LDA predicts that wurtzite AlN with Zn on 16.7% of the cation sites and Si on 16.7% of the cation sites ((0001) film at -3% biaxial strain, one quasi-random Al32Zn8Si8N48 cell, uniform polarization reversal through the layered hexagonal structure) (remark: not checked against measurements) has a switching barrier of 682.8 meV per formula unit, an energy of the reversed state relative to the start, with the dopants left in place of 0.6 meV per formula unit and a spontaneous polarization (half the charge switched along c) of 154.8 μC/cm².